Relaxed structures from a DFT study of these cases:
- an O vacancy with added H near the interface of amorphous SiO2 on monolayer MoS2
- an O vacancy near the interface of amorphous SiO2 on monolayer MoS2

They can include metastable forms and reference structures, such as a clean host or a free molecule. Learned potentials proposed many of the starting structures, and made any amorphous part.

A periodic cell (H9Mo16O85S32Si41, charge +3), relaxed in HSE06+D3(BJ):
183
Lattice="12.6898 0 0 0 10.9897 0 0 0 22.2049" pbc="T T T"
S 4.586 2.362 2.044
S 2.997 5.093 2.048
S 6.194 5.099 2.038
S 1.419 7.871 2.044
S 4.591 7.854 2.025
S 7.78 7.869 2.032
S 10.947 7.889 2.049
S 2.996 10.616 2.046
S 6.185 10.613 2.03
S 1.399 2.349 2.097
S 7.798 2.357 2.083
S 9.382 5.101 2.081
S 12.509 5.098 2.096
S 9.364 10.647 2.084
S 12.527 10.644 2.1
S 10.953 2.362 2.189
Mo 3.016 1.448 3.604
Mo 6.17 1.45 3.58
Mo 1.438 4.184 3.618
Mo 4.6 4.195 3.581
Mo 7.768 4.205 3.603
Mo 3.006 6.936 3.571
Mo 6.188 6.94 3.56
Mo 9.358 6.958 3.583
Mo 12.532 6.97 3.588
Mo 1.43 9.691 3.602
Mo 4.594 9.692 3.564
Mo 7.767 9.695 3.583
Mo 10.94 9.706 3.619
Mo 9.336 1.442 3.677
Mo 12.561 1.437 3.696
Mo 10.935 4.22 3.674
S 4.602 2.369 5.127
S 7.705 2.378 5.138
S 3.034 5.12 5.127
S 6.173 5.128 5.12
S 9.312 5.163 5.149
S 12.568 5.161 5.128
S 4.6 7.847 5.082
S 1.443 7.86 5.125
S 7.756 7.858 5.103
S 10.946 7.862 5.112
S 3.027 10.599 5.122
S 6.168 10.609 5.088
S 1.483 2.37 5.181
S 9.325 10.579 5.153
S 12.547 10.561 5.178
S 10.956 2.358 5.273
H 11.751 4.642 6.74
H 8.501 2.513 7.201
H 4.516 8.74 7.281
Si 10.742 2.653 7.513
O 11.238 4.29 7.554
O 9.901 8.993 7.608
O 4.614 9.647 7.581
O 7.346 9.576 7.717
H 10.548 8.302 7.787
O 9.215 2.457 7.855
O 11.674 6.828 8.232
H 12.581 7.119 8.36
Si 5.949 10.062 8.376
O 5.855 0.688 8.551
O 11.656 1.995 8.633
Si 8.629 9.086 8.587
Si 11.216 5.426 8.883
O 3.567 1.981 9.116
O 1.181 0.99 9.313
O 5.927 3.216 9.276
O 9.686 5.392 9.267
O 8.429 7.676 9.341
Si 5.167 1.824 9.44
O 6.997 5.52 9.424
O 8.821 10.22 9.709
Si 12.311 1.043 9.804
O 12.322 4.804 9.827
O 5.985 9.332 9.815
Si 8.38 6.188 9.892
Si 2.255 1.988 10.005
O 4.375 5.203 9.97
O 11.361 10.755 9.978
Si 5.864 4.603 10.116
O 1.95 6.017 10.261
O 1.718 3.425 10.421
O 3.992 7.709 10.414
Si 0.972 4.827 10.745
Si 9.879 10.86 10.707
Si 3.472 6.247 10.802
O 9.559 1.454 10.869
Si 4.859 8.959 10.886
O 3.814 10.206 10.942
O 5.127 1.486 11.031
O 12.614 1.51 11.371
O 8.483 6.021 11.488
O 2.561 1.3 11.625
O 6.068 4.487 11.704
Si 4.13 0.518 11.816
O 10.984 6.104 11.921
O 1.12 10.15 12.044
O 9.762 3.731 12.077
Si 9.059 2.285 12.182
O 7.455 2.437 12.187
O 9.804 10.153 12.158
Si 1.015 0.739 12.296
O 0.584 5.068 12.291
O 5.614 8.82 12.303
Si 9.637 5.319 12.377
O 3.505 6.069 12.407
O 0.256 7.72 12.49
Si 12.309 6.282 12.842
Si 6.47 3.497 12.909
Si 1.116 8.914 13.127
O 4.753 0.102 13.22
O 7.419 10.564 13.262
O 2.624 8.368 13.358
Si 5.943 9.949 13.437
O 9.409 1.356 13.464
Si 9.025 10.761 13.477
O 5.146 2.868 13.596
O 0.911 1.089 13.832
Si 3.181 6.888 13.777
O 9.465 5.512 13.942
O 7.268 4.227 14.107
O 11.886 6.263 14.392
O 0.488 9.56 14.467
O 2.005 6.177 14.641
O 4.527 7.001 14.661
O 9.557 10.077 14.804
O 5.808 9.297 14.875
O 3.269 4.029 14.983
Si 0.746 0.038 15.113
Si 4.562 3.102 15.105
Si 10.407 6.171 15.072
O 9.661 7.552 15.404
O 4.169 1.672 15.707
Si 7.233 3.993 15.723
Si 2.223 4.993 15.742
Si 5.132 8.076 15.706
O 2.147 0.021 15.875
O 12.249 0.538 16.028
Si 9.562 9.03 16.031
O 7.99 2.606 16.09
O 5.654 3.832 16.052
O 0.936 4.095 16.16
O 10.521 5.237 16.372
O 7.932 5.159 16.599
O 3.945 8.714 16.592
Si 3.099 1.022 16.717
O 6.279 7.511 16.702
O 10.912 9.172 16.892
O 8.202 9.273 16.891
O 10.012 1.283 17.077
O 2.822 5.625 17.105
Si 11.562 1.051 17.41
O 2.21 2.155 17.422
Si 8.763 2.215 17.473
Si 0.983 3.215 17.549
Si 9.328 5.048 17.463
O 3.898 0.146 17.793
O 12.303 2.425 17.828
Si 7.019 8.534 17.75
Si 4.167 9.554 17.968
O 9.338 3.586 18.134
H 7.207 0.81 18.311
O 5.773 9.445 18.314
Si 11.52 9.319 18.389
O 0.327 8.712 18.507
O 7.779 1.538 18.552
O 9.542 6.174 18.575
O 11.677 10.93 18.588
Si 2.447 5.427 18.691
O 1.349 4.223 18.752
O 7.775 7.946 19.041
O 3.061 9.009 19.006
H 4.398 4.462 19.203
O 1.787 6.74 19.317
Si 1.628 8.335 19.415
O 10.438 8.581 19.351
O 3.784 5.114 19.54
Si 9.264 7.467 19.507
O 1.305 8.811 20.932
O 9.247 7.09 21.078
H 8.615 6.421 21.341
H 2.018 9.261 21.383

A periodic cell (H9Mo16O85S32Si41, charge +2, net moment 1 μB), relaxed in HSE06+D3(BJ):
183
Lattice="12.6898 0 0 0 10.9897 0 0 0 22.2049" pbc="T T T"
S 4.665 2.422 2.031
S 3.071 5.154 2.045
S 6.268 5.163 2.012
S 9.451 5.169 2.041
S 4.675 7.919 2.012
S 7.868 7.929 2.021
S 3.078 10.682 2.038
S 6.27 10.669 2.019
S 1.478 2.421 2.104
S 7.879 2.41 2.061
S 11.032 2.394 2.149
S 12.592 5.159 2.125
S 1.5 7.93 2.05
S 11.044 7.94 2.058
S 9.449 10.687 2.073
S 12.61 10.702 2.096
Mo 6.274 7 3.542
Mo 3.099 1.513 3.595
Mo 6.253 1.508 3.561
Mo 10.982 4.247 3.608
Mo 1.53 4.256 3.637
Mo 4.688 4.257 3.565
Mo 7.842 4.266 3.569
Mo 3.1 7 3.562
Mo 9.443 7.02 3.574
Mo 12.63 7.026 3.613
Mo 7.849 9.75 3.574
Mo 1.516 9.761 3.597
Mo 4.678 9.756 3.553
Mo 11.026 9.759 3.616
Mo 9.423 1.489 3.652
Mo 12.637 1.498 3.689
S 4.692 2.431 5.113
S 7.793 2.441 5.106
S 3.143 5.184 5.12
S 6.265 5.187 5.099
S 9.399 5.206 5.112
S 1.544 7.935 5.122
S 4.694 7.909 5.067
S 7.839 7.911 5.091
S 11.02 7.92 5.113
S 9.409 10.637 5.147
S 3.114 10.668 5.112
S 6.251 10.672 5.08
S 1.561 2.421 5.179
S 12.628 10.626 5.175
S 11.023 2.412 5.251
S 0.058 5.26 5.26
H 0.872 5.739 6.264
H 4.535 8.789 7.147
H 8.537 2.275 7.178
Si 10.733 2.633 7.54
O 11.045 4.199 7.597
O 9.83 8.884 7.618
O 4.568 9.639 7.596
O 7.292 9.539 7.733
O 9.255 2.11 7.804
H 10.447 8.155 7.777
O 11.557 6.763 8.142
H 12.415 7.105 8.401
Si 5.905 10.056 8.38
O 5.819 0.684 8.556
O 11.689 1.922 8.618
Si 8.579 9.055 8.604
Si 11.11 5.326 8.767
O 3.54 1.994 9.138
O 5.902 3.209 9.302
O 9.615 5.416 9.325
O 1.187 0.923 9.353
O 8.342 7.702 9.45
Si 5.14 1.817 9.452
O 6.934 5.541 9.473
O 8.798 10.237 9.674
Si 12.3 0.999 9.798
O 12.246 4.846 9.796
O 5.929 9.355 9.837
Si 8.33 6.192 9.946
Si 2.215 1.986 10.007
O 4.317 5.18 9.97
O 11.345 10.716 10.012
Si 5.812 4.599 10.133
O 1.896 6.009 10.248
O 1.64 3.417 10.392
O 3.947 7.693 10.42
Si 0.884 4.827 10.697
Si 9.848 10.847 10.692
Si 3.412 6.23 10.792
O 9.537 1.442 10.876
Si 4.802 8.95 10.889
O 5.102 1.457 11.041
O 3.75 10.192 10.962
O 12.584 1.489 11.372
O 8.41 5.988 11.549
O 2.532 1.313 11.645
O 5.982 4.466 11.726
Si 4.084 0.509 11.821
O 10.92 6.122 11.954
O 9.751 3.713 12.1
O 1.105 10.142 12.06
O 9.735 10.131 12.142
Si 9.039 2.273 12.182
O 7.435 2.449 12.19
Si 0.987 0.734 12.296
O 0.526 5.061 12.26
O 5.553 8.805 12.312
Si 9.597 5.3 12.399
O 3.451 6.05 12.4
O 0.221 7.712 12.497
Si 12.267 6.271 12.835
Si 6.437 3.489 12.917
Si 1.084 8.9 13.133
O 4.698 0.089 13.232
O 7.361 10.55 13.271
O 2.586 8.344 13.381
Si 5.884 9.934 13.441
O 9.364 1.332 13.466
Si 8.97 10.739 13.461
O 5.143 2.827 13.632
O 0.875 1.081 13.835
Si 3.143 6.859 13.773
O 9.452 5.46 13.978
O 7.223 4.247 14.109
O 11.873 6.246 14.399
O 0.455 9.547 14.475
O 1.982 6.133 14.646
O 4.492 6.971 14.657
O 9.505 10.047 14.787
O 5.749 9.283 14.882
O 3.25 3.98 15.002
Si 0.73 0.026 15.109
Si 4.556 3.073 15.134
Si 10.397 6.146 15.083
O 9.641 7.526 15.411
Si 7.214 3.999 15.72
Si 2.204 4.954 15.747
Si 5.089 8.048 15.703
O 2.145 0.004 15.847
O 4.182 1.649 15.764
O 12.249 0.524 16.047
Si 9.524 9.01 16.019
O 7.977 2.608 16.066
O 5.64 3.827 16.073
O 0.916 4.059 16.171
O 10.517 5.231 16.399
O 7.922 5.153 16.607
O 3.902 8.664 16.605
Si 3.081 0.984 16.729
O 6.247 7.481 16.689
O 8.163 9.248 16.884
O 10.873 9.177 16.878
O 9.992 1.269 17.049
O 2.804 5.586 17.11
Si 11.536 1.035 17.413
O 2.175 2.107 17.429
Si 8.741 2.198 17.447
Si 9.315 5.029 17.475
Si 0.96 3.179 17.558
Si 6.984 8.499 17.743
O 3.851 0.092 17.811
O 12.271 2.409 17.842
Si 4.122 9.5 17.984
O 9.315 3.558 18.129
H 7.19 0.774 18.265
O 5.733 9.395 18.319
Si 11.486 9.309 18.375
O 7.749 1.51 18.511
O 0.304 8.723 18.47
O 9.521 6.134 18.608
O 11.627 10.918 18.594
Si 2.421 5.398 18.694
O 1.34 4.18 18.762
O 7.749 7.91 19.027
O 3.017 8.951 19.019
H 4.363 4.44 19.265
O 1.732 6.704 19.3
O 10.412 8.555 19.329
Si 1.568 8.3 19.41
Si 9.238 7.445 19.512
O 3.755 5.118 19.558
O 1.152 8.764 20.898
O 9.226 7.112 21.089
H 8.583 6.478 21.403
H 1.679 8.481 21.645

A periodic cell (H9Mo16O85S32Si41, charge +1), relaxed in HSE06+D3(BJ):
183
Lattice="12.6898 0 0 0 10.9897 0 0 0 22.2049" pbc="T T T"
S 0.732 0.147 1.534
S 7.084 0.148 1.534
S 10.254 0.142 1.543
S 3.907 0.151 1.527
S 2.319 2.9 1.531
S 5.501 2.894 1.53
S 8.674 2.893 1.536
S 11.841 2.898 1.534
S 0.735 5.643 1.539
S 3.907 5.636 1.529
S 7.089 5.636 1.535
S 10.266 5.638 1.548
S 5.499 8.389 1.53
S 8.675 8.401 1.541
S 11.831 8.384 1.543
S 2.325 8.389 1.556
Mo 0.737 1.978 3.069
Mo 3.91 1.983 3.062
Mo 7.084 1.978 3.072
Mo 10.258 1.982 3.073
Mo 2.324 4.727 3.074
Mo 5.495 4.724 3.067
Mo 8.675 4.722 3.076
Mo 11.844 4.725 3.079
Mo 0.731 7.472 3.078
Mo 3.913 7.464 3.066
Mo 7.092 7.472 3.063
Mo 10.252 7.473 3.08
Mo 2.324 10.23 3.072
Mo 5.493 10.227 3.066
Mo 8.66 10.217 3.08
Mo 11.845 10.216 3.077
S 10.25 0.141 4.597
S 0.741 0.15 4.611
S 3.908 0.163 4.598
S 7.072 0.15 4.611
S 2.325 2.893 4.605
S 5.494 2.895 4.605
S 8.67 2.892 4.612
S 11.848 2.896 4.603
S 0.737 5.642 4.617
S 3.913 5.639 4.607
S 7.084 5.641 4.604
S 10.253 5.638 4.615
S 2.327 8.391 4.604
S 5.501 8.382 4.582
S 8.659 8.383 4.61
S 11.839 8.386 4.618
H 4.692 8.931 6.622
H 10.904 0.664 6.709
H 11.922 6.542 7.288
O 4.488 9.573 7.31
O 11.361 1.207 7.362
H 10.221 8.124 7.712
O 9.66 8.914 7.689
O 10.91 3.85 7.757
O 7.127 9.598 7.818
O 11.162 6.516 7.873
H 9.106 2.111 8.195
Si 10.559 2.324 8.2
Si 5.643 9.946 8.353
Si 8.369 8.941 8.638
O 5.435 0.529 8.729
Si 10.888 5.15 8.715
O 8.017 7.475 9.216
O 9.405 5.266 9.343
O 3.189 1.834 9.43
O 5.591 3.02 9.532
O 6.679 5.295 9.557
Si 4.804 1.645 9.668
O 11.177 2.209 9.722
O 5.51 9.092 9.721
O 0.756 0.859 9.777
O 12.041 4.956 9.837
Si 8.081 6.029 9.88
O 8.573 9.887 9.931
Si 1.873 1.88 10.312
Si 5.583 4.421 10.341
O 4.087 5.009 10.264
Si 11.936 0.99 10.411
O 11.032 10.653 10.437
O 1.688 5.896 10.492
O 1.307 3.317 10.663
Si 0.583 4.774 10.834
O 3.724 7.51 10.785
Si 4.581 8.823 10.98
Si 9.49 10.637 10.981
O 8.982 1.188 11.122
Si 3.176 6.046 11.088
O 3.509 10.044 11.127
O 4.843 1.283 11.258
O 8.143 5.966 11.499
O 2.289 1.169 11.947
O 5.829 4.315 11.941
Si 3.824 0.336 12.032
O 12.33 1.325 11.982
O 10.596 5.972 12.053
O 9.28 3.59 12.203
O 5.505 8.805 12.311
Si 8.653 2.114 12.411
O 0.188 4.965 12.402
Si 9.22 5.208 12.422
O 0.919 9.982 12.416
O 9.405 9.951 12.448
O 7.055 2.204 12.57
Si 0.834 0.562 12.724
O 3.162 5.802 12.697
O 12.566 7.593 12.761
Si 11.903 6.136 12.978
Si 6.085 3.325 13.183
Si 0.807 8.707 13.43
O 4.426 10.879 13.443
Si 5.672 9.791 13.589
O 7.103 10.51 13.609
O 9.145 1.235 13.697
O 2.291 8.104 13.658
O 4.722 2.708 13.823
Si 8.716 10.648 13.753
O 8.965 5.448 13.981
Si 2.82 6.615 14.055
O 0.854 0.842 14.285
O 6.831 4.035 14.43
O 11.443 6.045 14.524
O 0.2 9.329 14.8
O 1.629 5.942 14.937
O 5.527 8.973 14.941
O 4.164 6.725 14.952
Si 9.94 5.98 15.144
O 9.25 9.955 15.082
Si 4.144 2.835 15.344
O 2.89 3.813 15.291
Si 0.455 10.772 15.488
O 9.265 7.374 15.581
O 3.681 1.389 15.869
Si 4.829 7.864 15.881
Si 6.811 3.717 16.021
Si 1.849 4.776 16.049
Si 9.217 8.84 16.24
O 11.875 0.335 16.264
O 7.648 2.366 16.369
O 5.249 3.45 16.357
O 10.01 4.956 16.383
O 0.574 3.868 16.488
O 1.721 10.71 16.459
O 3.697 8.62 16.747
O 7.461 4.902 16.911
O 5.96 7.315 16.906
Si 2.758 0.806 17.056
O 10.565 8.925 17.108
O 7.866 9.089 17.117
O 9.681 1.062 17.391
O 2.449 5.414 17.411
Si 8.949 4.834 17.602
Si 11.237 0.81 17.68
O 1.945 1.997 17.768
Si 8.443 2.017 17.752
Si 0.659 2.995 17.877
Si 6.703 8.316 17.968
O 12.008 2.156 18.139
O 3.682 10.98 18.084
Si 3.885 9.373 18.176
O 9.042 3.407 18.345
O 9.286 6.018 18.612
O 0.015 8.439 18.609
Si 11.207 9.054 18.589
O 5.472 9.213 18.57
H 6.91 0.637 18.675
O 11.367 10.659 18.824
O 7.466 1.391 18.868
Si 2.101 5.213 19.003
O 0.983 4.024 19.076
O 2.738 8.779 19.133
O 7.47 7.699 19.237
H 3.926 4.073 19.636
O 1.494 6.551 19.629
Si 1.297 8.148 19.576
O 10.145 8.322 19.578
Si 8.967 7.204 19.662
O 3.435 4.868 19.841
O 0.868 8.774 20.992
O 8.939 6.689 21.179
H 8.166 6.217 21.496
H 1.492 8.721 21.724

A periodic cell (H9Mo16O85S32Si41, charge +1), relaxed in HSE06+D3(BJ):
183
Lattice="12.6898 0 0 0 10.9897 0 0 0 22.2049" pbc="T T T"
S 4.656 2.408 2.046
S 6.26 5.147 2.05
S 4.66 7.899 2.038
S 7.845 7.912 2.048
S 3.064 10.652 2.049
S 6.253 10.653 2.043
S 1.461 2.394 2.09
S 7.864 2.404 2.09
S 3.065 5.142 2.053
S 9.449 5.145 2.092
S 12.572 5.136 2.09
S 1.49 7.909 2.057
S 11.01 7.921 2.057
S 9.429 10.683 2.091
S 12.589 10.677 2.097
S 11.013 2.411 2.181
Mo 3.081 1.49 3.594
Mo 6.237 1.494 3.584
Mo 1.493 4.236 3.612
Mo 4.663 4.238 3.586
Mo 7.835 4.25 3.609
Mo 3.077 6.979 3.581
Mo 6.253 6.986 3.573
Mo 9.423 6.999 3.594
Mo 12.6 6.991 3.59
Mo 1.493 9.736 3.605
Mo 4.659 9.735 3.576
Mo 7.834 9.739 3.596
Mo 11.007 9.742 3.62
Mo 9.41 1.487 3.676
Mo 12.613 1.479 3.682
Mo 11.011 4.261 3.684
S 4.662 2.41 5.127
S 7.778 2.421 5.14
S 3.09 5.158 5.132
S 6.237 5.169 5.129
S 1.503 7.897 5.129
S 4.666 7.893 5.097
S 7.823 7.902 5.119
S 11.02 7.899 5.115
S 3.086 10.649 5.125
S 6.233 10.656 5.101
S 1.536 2.408 5.153
S 9.387 5.2 5.156
S 12.633 5.192 5.155
S 9.401 10.625 5.161
S 12.608 10.611 5.177
S 11.019 2.403 5.265
H 8.544 2.295 7.231
H 4.492 8.737 7.467
Si 10.742 2.677 7.632
O 11.015 4.244 7.582
O 9.829 8.906 7.594
O 4.636 9.678 7.576
O 9.278 2.098 7.827
H 1.525 3.179 7.758
H 10.48 8.213 7.783
O 7.345 9.664 7.794
O 11.578 6.823 8.082
H 12.506 7.062 8.109
Si 5.93 10.142 8.424
O 5.818 0.756 8.567
Si 8.622 9.111 8.634
O 11.696 2.024 8.716
O 3.586 2.163 8.72
Si 11.16 5.393 8.737
Si 2.031 2.483 8.941
O 1.258 1.038 9.141
O 5.926 3.248 9.285
O 9.681 5.508 9.326
Si 5.039 1.91 9.378
O 8.33 7.747 9.434
O 7.01 5.544 9.454
O 12.319 4.911 9.724
O 8.94 10.222 9.745
Si 12.465 1.052 9.805
Si 8.372 6.243 9.942
O 5.921 9.431 9.867
O 4.404 5.271 9.966
O 11.487 10.766 9.974
Si 5.87 4.624 10.122
O 1.732 3.444 10.237
O 1.959 6.057 10.21
O 3.952 7.776 10.412
Si 0.976 4.827 10.613
Si 10.023 10.866 10.71
Si 3.46 6.296 10.773
O 9.622 1.441 10.895
Si 4.794 9.032 10.933
O 4.847 1.614 10.951
O 3.755 10.254 11.083
O 0.076 1.513 11.343
O 8.458 6.056 11.545
O 6.082 4.481 11.712
Si 4.049 0.613 11.933
O 10.972 6.072 11.935
O 9.696 3.723 12.095
O 1.07 10.153 12.116
Si 9.049 2.251 12.178
O 7.433 2.363 12.16
O 0.6 5.033 12.183
O 9.982 10.163 12.175
O 2.624 1.264 12.325
O 5.61 8.779 12.307
Si 1.077 0.771 12.396
Si 9.617 5.313 12.387
O 3.493 6.09 12.379
O 0.267 7.678 12.497
Si 12.337 6.221 12.79
Si 6.474 3.452 12.878
Si 1.086 8.902 13.144
O 5.018 0.176 13.155
O 7.572 10.382 13.244
O 2.602 8.361 13.399
Si 6.036 9.921 13.391
O 9.395 1.339 13.478
Si 9.142 10.719 13.469
O 5.15 2.868 13.595
Si 3.173 6.881 13.755
O 0.521 1.025 13.885
O 9.47 5.497 13.965
O 7.308 4.153 14.081
O 11.938 6.156 14.359
O 0.451 9.459 14.533
O 2.022 6.128 14.627
O 4.534 6.972 14.63
O 5.833 9.287 14.847
O 9.688 10.085 14.829
O 3.265 3.967 15.026
Si 4.58 3.071 15.101
Si 10.468 6.137 15.05
Si 0.656 10.963 15.119
O 9.772 7.548 15.387
Si 5.145 8.063 15.647
O 2.149 0.045 15.719
O 4.228 1.642 15.73
Si 7.258 3.957 15.693
Si 2.22 4.959 15.735
O 5.681 3.815 16.036
Si 9.62 9.013 16.027
O 8.011 2.576 16.103
O 12.289 0.382 16.226
O 0.925 4.078 16.18
O 10.554 5.228 16.378
O 3.946 8.673 16.544
Si 3.081 0.979 16.641
O 7.955 5.134 16.565
O 6.282 7.489 16.665
O 8.218 9.241 16.833
O 10.899 9.139 16.991
O 10.028 1.265 17.138
O 2.816 5.608 17.097
O 2.196 2.102 17.376
Si 9.342 5.041 17.441
Si 11.565 1.004 17.518
Si 8.777 2.208 17.491
Si 0.991 3.171 17.549
O 3.817 0.081 17.749
Si 7.022 8.527 17.692
O 12.315 2.392 17.887
Si 4.153 9.506 17.919
O 9.348 3.587 18.138
H 7.185 0.841 18.313
O 5.77 9.441 18.251
Si 11.503 9.301 18.481
O 7.779 1.545 18.572
O 9.524 6.171 18.556
O 0.327 8.73 18.577
Si 2.459 5.396 18.677
O 11.606 10.91 18.732
O 1.395 4.164 18.758
O 7.765 7.958 19.005
O 3.081 8.921 18.976
H 4.446 4.499 19.149
O 1.771 6.692 19.317
Si 1.642 8.293 19.431
O 10.436 8.528 19.437
O 3.813 5.115 19.516
Si 9.229 7.442 19.51
O 1.325 8.762 20.947
O 9.145 7.036 21.071
H 8.43 6.455 21.33
H 1.985 8.599 21.619

A periodic cell (H9Mo16O85S32Si41, net moment 1 μB), relaxed in HSE06+D3(BJ):
183
Lattice="12.6898 0 0 0 10.9897 0 0 0 22.2049" pbc="T T T"
S 1.633 2.476 1.749
S 4.805 2.478 1.747
S 7.979 2.481 1.746
S 11.157 2.479 1.746
S 0.049 5.219 1.747
S 6.397 5.216 1.748
S 11.156 7.972 1.74
S 0.052 10.722 1.747
S 3.219 10.719 1.746
S 6.391 10.72 1.742
S 9.569 10.72 1.737
S 3.223 5.218 1.751
S 9.571 5.217 1.752
S 1.646 7.966 1.773
S 4.806 7.966 1.75
S 7.983 7.971 1.75
Mo 0.049 1.559 3.288
Mo 3.222 1.559 3.283
Mo 6.392 1.56 3.28
Mo 9.567 1.558 3.274
Mo 1.636 4.306 3.288
Mo 4.81 4.305 3.288
Mo 7.984 4.31 3.288
Mo 11.153 4.309 3.288
Mo 3.226 7.044 3.293
Mo 6.399 7.048 3.279
Mo 0.047 7.052 3.28
Mo 9.573 7.054 3.282
Mo 1.636 9.809 3.289
Mo 4.807 9.805 3.283
Mo 7.983 9.808 3.277
Mo 11.153 9.806 3.279
S 1.635 2.472 4.821
S 4.808 2.472 4.824
S 7.98 2.472 4.816
S 11.148 2.474 4.81
S 0.051 5.225 4.822
S 3.223 5.214 4.83
S 6.398 5.224 4.825
S 9.567 5.23 4.825
S 1.632 7.969 4.824
S 4.816 7.962 4.807
S 7.983 7.972 4.814
S 11.156 7.977 4.805
S 0.044 10.718 4.827
S 3.22 10.724 4.82
S 6.397 10.723 4.807
S 9.565 10.722 4.814
H 4.78 8.83 7.013
H 8.932 2.054 7.137
O 4.733 9.7 7.414
O 9.84 9.017 7.55
O 11.119 4.119 7.611
H 12.286 6.961 7.588
H 10.419 8.241 7.625
H 1.45 3.051 7.756
O 11.375 6.767 7.81
O 7.39 9.82 7.847
O 9.468 1.984 7.931
Si 11.002 2.518 7.92
Si 5.913 10.16 8.411
Si 11.107 5.376 8.627
Si 8.642 9.124 8.612
O 5.689 0.746 8.66
O 3.479 2.159 8.897
Si 1.911 2.481 9.027
O 8.246 7.673 9.2
O 9.628 5.463 9.251
O 1.113 1.085 9.358
O 5.859 3.207 9.43
Si 4.948 1.889 9.505
O 11.553 2.358 9.458
O 6.925 5.494 9.492
O 12.293 5.211 9.697
Si 8.321 6.218 9.838
O 5.841 9.374 9.815
O 9.001 10.014 9.901
Si 12.401 1.182 10.179
O 1.583 3.53 10.24
O 4.357 5.193 10.193
O 11.463 10.855 10.224
Si 5.844 4.583 10.26
O 1.956 6.118 10.356
Si 0.883 4.935 10.626
O 4 7.711 10.619
Si 9.967 10.82 10.867
O 9.394 1.344 11.035
Si 3.439 6.26 10.967
Si 4.837 9.007 11.001
O 4.819 1.575 11.084
O 3.777 10.203 11.229
O 8.415 6.128 11.453
O 0.113 1.531 11.714
O 6.14 4.454 11.849
O 10.878 6.057 11.967
Si 4.067 0.56 12.079
O 9.503 3.73 12.146
O 0.497 5.051 12.211
Si 8.934 2.225 12.307
O 5.747 8.808 12.327
O 7.319 2.264 12.399
Si 9.485 5.343 12.363
O 1.059 10.129 12.356
O 9.985 10.153 12.353
O 2.667 1.207 12.537
O 3.42 6.037 12.577
Si 1.127 0.733 12.679
O 0.165 7.67 12.666
Si 12.219 6.199 12.848
Si 6.39 3.411 13.045
O 5.049 0.136 13.295
Si 1.013 8.854 13.345
O 7.601 10.406 13.429
Si 6.084 9.892 13.488
O 9.41 1.372 13.618
O 2.523 8.302 13.602
Si 9.168 10.746 13.634
O 5.013 2.875 13.708
O 9.26 5.604 13.928
Si 3.092 6.823 13.949
O 0.654 0.974 14.197
O 7.198 4.066 14.293
O 11.779 6.065 14.405
O 0.373 9.393 14.743
O 1.93 6.092 14.832
O 4.46 6.919 14.818
O 5.854 9.182 14.905
O 9.701 10.109 15
Si 10.29 6.103 15.058
Si 4.436 2.985 15.218
O 3.16 3.935 15.202
Si 0.598 10.867 15.385
O 9.686 7.534 15.484
O 4.007 1.537 15.761
Si 5.13 8.035 15.77
Si 7.122 3.832 15.893
Si 2.129 4.921 15.934
O 5.548 3.626 16.216
Si 9.577 8.992 16.151
O 2.009 10.859 16.16
O 7.92 2.479 16.318
O 10.332 5.118 16.335
O 12.144 0.345 16.379
O 0.839 4.037 16.395
O 3.965 8.732 16.648
O 7.771 5.037 16.764
O 6.248 7.47 16.813
Si 3.002 0.924 16.858
O 8.172 9.234 16.947
O 10.843 9.064 17.132
O 2.74 5.561 17.296
O 9.943 1.201 17.407
Si 9.229 4.988 17.514
O 2.167 2.091 17.589
Si 11.495 0.942 17.719
Si 8.702 2.168 17.712
Si 0.929 3.128 17.76
Si 7.002 8.509 17.829
O 3.874 0.11 17.938
O 12.271 2.316 18.093
Si 4.153 9.512 18.054
O 9.303 3.57 18.276
O 5.76 9.415 18.416
H 7.112 0.848 18.61
O 9.521 6.165 18.552
O 0.311 8.65 18.611
Si 11.48 9.215 18.606
O 7.708 1.564 18.831
Si 2.399 5.352 18.881
O 11.583 10.818 18.901
O 1.312 4.136 18.967
O 7.77 7.95 19.13
O 3.044 8.899 19.055
H 4.352 4.379 19.384
O 1.758 6.672 19.525
Si 1.608 8.278 19.526
Si 9.214 7.353 19.596
O 10.436 8.438 19.581
O 3.747 5.042 19.715
O 1.231 8.85 20.983
O 9.081 6.726 21.069
H 8.706 7.259 21.774
H 1.651 8.492 21.769
